DFT results

[PBEsol] InAlNSb (space group P3m1, No. 156), neutral missing indium atom, supercell size: 36 atoms, reference: pure elements: defect formation energy = 0.91 eV
[PBEsol] ordered Ga0.2Al0.8N (space group Cm, No. 8), neutral interstitial fluorine, supercell size: 50 atoms, reference: pure elements: defect formation energy = 1.13 eV
[HSE06] Pd3Cu3Sn2 (space group Pmm2, No. 25), neutral palladium-on-copper antisite defect (site 1 of 2), supercell size: 32 atoms, reference: pure elements (remark: doubtful: it includes the strain energy of another functional's geometry): defect formation energy = -0.79 eV
[HSE06] Sc2Pt8As (space group P4/mmm, No. 123), neutral missing platinum atom (site 2 of 3), supercell size: 33 atoms, reference: pure elements (remark: doubtful: it includes the strain energy of another functional's geometry): defect formation energy = 2.21 eV